First-principles data

DFT (r2SCAN) gives Ni5Pd2Pt [Cmmm] an average volume per atom of 12.4 Å^3/atom.
hybrid DFT (HSE06) predicts that BO2SeY [Cmc21] (+2.4% strain along [010], no Poisson relaxation) has a nearest-neighbor distance averaged over all atoms of 1.830 Å, a minimum first-shell distance around O of 1.323 Å and a longest O–neighbour distance in the first coordination sphere of 1.389 Å.
DFT (LDA) gives BCl5GeH3NSi [P21/m] a heat of formation of -0.90 eV atom⁻¹.
N12 gives AlSc5SnZr [Amm2] a calculated energy gap of 0.00 eV.
DFT (PBEsol) gives RuY [Pm-3m] (-0.75% uniaxial strain parallel to [111]) an average volume per atom of 18.8 Å^3/atom.
rigid-ion Morse (force field) predicts that CaZnGe2O6 [R-3] has a bulk modulus B of 116 GPa.
rMS-RPBEl predicts that MnCN2 [P63/mmc] (remark: not the ground state) has a largest local spin magnetic moment μ_spin of 4.524 μ_B.
DFT (PBEsol) gives GaO3Sc [R-3c] a mh* (harmonic average over directions) of 1.117 m₀.
hybrid DFT (HSE06) gives HgMgTe4Zn2 [Amm2] (+1% isotropic strain within the (010) plane) an average volume per atom of 32.0 Å^3/atom.
DFT (r2SCAN) predicts that Pd2PtC2 [C2] has a density of 11.45 g/cm^3, a nearest-neighbor distance averaged over all atoms of 2.040 Å, a lattice constant a of 9.917 Å, a b-axis lattice constant of 5.651 Å, a unit cell dimension c of 5.187 Å and a β (conventional cell) of 120.4 deg.
MEAM (force field) gives D024 Pt3Ti ([0001], [11-20] shear strain component = +2.25%) an E(ε) − E(0) of 1.754 meV per atom and a stress in shear of 1.625 GPa.
GW (G₀W₀@PBE) predicts that Ge2STe [R3m] (+1.5% biaxial strain in the (0001) plane) has a calculated minimum direct band gap of 0.283 eV.